Simulation summary

* beta-Si3N4 (P63/m), P on Si's site next to P on Si's site, net spin 0 μB at charge 0 and 1 μB at charge -1: HISS (remark: it has rearranged away from the named sites; one charge is never the lowest (negative U); this method missed its lab check) E(0/-) - E_VBM 5.44 eV, E_CBM - E(0/-) 1.19 eV
* β-Ga2O3 (C2/m, #12), S(O)-V(O), on the O site with 3 Ga neighbours at a mean 1.91 Å and the O site with 3 Ga neighbours at a mean 1.87 Å, net spin 1 μB at charge +1 and 0 μB at charge 0, in a metastable form at charge +1: DD-r2SCAN (remark: one charge is never the lowest (negative U)) E(+/0) - E_VBM 2.77 eV, E_CBM - E(+/0) 2.77 eV
* h-BN (P6_3/mmc, #194), point defect C(B), net spin 1 μB at charge 0 and 0 μB at charge -1: r²SCAN (remark: this method missed its lab check) E(0/-) - E_VBM 4.78 eV, E_CBM - E(0/-) 0.01 eV
* stibnite (Sb2S3), point defect Ga(Sb), on the 4c site with 5 S neighbours at a mean 2.70 Å: DD-RSH-CAM (remark: a charge may not be stable; a lower state may be missing) E(0/2-) - E_VBM 1.58 eV, E_CBM - E(0/2-) 0.24 eV
* O-site N in amorphous Ga-Zn mixed oxide ([Ga]:[Zn] = 2:1), mean over 3 sites with 2 Ga + 2 Zn around the replaced O: HSE (remark: a learned potential made the glass; not checked against measurements, and a related check on crystals missed) E(+/-) - E_VBM 1.60 eV
* Al2SbAs (P-4m2, #115), point defect B(Sb), an ordered alloy: G0W0 from r2SCAN + r2SCAN+rVV10 relaxation energies (remark: not converged with the cell's size; spin-orbit coupling matters here, and is left out; not checked against measurements) E(-/2-) - E_VBM 0.67 eV
* interstitial W in organosilicate glass (SiCOH) with a CH3/Si ratio of 2/3, mean over cells' lowest sites: r²SCAN (remark: not checked against measurements; the glass is a bond-switching model) E(2+/+) - E_VBM 1.31 eV, E(+/0) - E_VBM 2.60 eV
* monoclinic HfO2 (P2_1/c, #14), Ta(Hf)-H(i), net spin 0 μB at charge +2 and 1 μB at charge +1, in a metastable form at charge +1: r²SCAN (remark: one charge is never the lowest (negative U); the pair isn't bound at some charges; this method missed its lab check) E(2+/+) - E_VBM 3.67 eV, E_CBM - E(2+/+) 0.91 eV
* hexagonal La2O3 (P-3m1), Cr on La's site, net spin 0 μB at charge +3 and 1 μB at charge +2: DD-r2SCAN E(3+/2+) - E_VBM 1.14 eV, E_CBM - E(3+/2+) 4.89 eV
* diamond cubic Si (Fd-3m), interstitial C next to interstitial F, net spin 1 μB at charge 0 and 0 μB at charge -1: HISS (remark: this method missed its lab check) E(0/-) - E_VBM 0.99 eV, E_CBM - E(0/-) 0.44 eV
* cubic TiSrO3, point defect Bi(Sr): HSE06 + a hydrogenic model with r2SCAN's band mass (remark: spin-orbit coupling matters here, and is left out; the host's gap is unsure) E(+/0) - E_VBM 3.33 eV, E_CBM - E(+/0) 0.00 eV
* α-quartz SiO2, Ge(Si)-F(i), in its lowest form at each charge: DD-r2SCAN (remark: not checked against measurements) E(0/-) - E_VBM 3.48 eV, linear pressure coefficient of ε(0/-1) − E_VBM 51 meV/GPa, shift per unit pressure of the (0/-1) trap depth measured from the conduction band edge, EC − ET 78 meV/GPa
* Pt adsorbed on free-standing monolayer 1T-ZrSe2: r2SCAN+rVV10 (remark: such values missed their lab check) E(0/-) - E_VBM 0.89 eV, E_CBM - E(0/-) -0.05 eV, (0/-1) charge transition level relative to the vacuum level -5.10 eV
* alpha-Al2O3, point defect N(O), net spin 0 μB at charge +3 and 1 μB at charge +2: HISS (remark: it has rearranged away from the named sites; this method missed its lab check) E(3+/2+) - E_VBM 1.54 eV, E_CBM - E(3+/2+) 7.91 eV
* Al3InAs4 (P-43m, #215), point defect Re(Al), an ordered alloy: HSE (remark: spin-orbit coupling matters here, and is left out; less sure for a partly filled d or f shell; a charge may not be stable) E(2+/+) - E_VBM 0.18 eV, E_CBM - E(2+/+) 1.97 eV
* 4H-SiC, Al(Si)-Al(Si), on the hexagonal site of Si and the hexagonal site of Si, net spin 1 μB at charge -1 and 0 μB at charge -2: HSE (remark: the pair isn't bound at some charges) E(-/2-) - E_VBM 0.82 eV, E_CBM - E(-/2-) 2.32 eV